r²SCAN gives Ti migration by the vacancy mechanism in V2N (P-31m) (on V's site, paired with a vacancy of V) a Bader charge of Ti (in the lowest state) of 1.35 e, a magnetic moment of Ti (in the lowest state) of 0 μB, a relaxation volume (in the lowest state) of -0.4 Å³ and a shortest Ti-N distance (in the lowest state) of 1.98 Å. r²SCAN gives P diffusion in bulk Cu (remark: this method missed its lab check) a migration barrier of the pair of substitutional P and a vacancy on Cu sites of 0.62 eV and a migration barrier of the P interstitial or interstitialcy of 0.63 eV.